Calculated properties

CdS₃Zn₂ (space group Cc, monoclinic), at 8 GPa by r²SCAN → calculated minimum direct band gap 2.504 eV
Ga5P4As (space group Imm2) by GGA-PBEsol (remark: without LO-TO splitting) → highest Γ-point phonon frequency 379 1/cm
Cu₄Te₄Ti (space group I-42m, tetragonal), at 8 GPa by PET-OMAD-S (machine-learned potential) → volume 21 A^3/atom
P₂ScTa (space group R-3m, rhombohedral), in the ScZrP₂ lattice by r²SCAN → N(E) within ~0.2 eV of EF 0.391 states/eV per atom, average band velocity magnitude at EF 5.064 10⁵ m/s, directionally averaged bare plasma frequency 4.077 eV, in-plane Drude plasma frequency 4.358 eV, c-axis unscreened plasma energy 3.446 eV, mean ρ0 × λ over crystal directions 16.91 10⁻¹⁶ Ω m²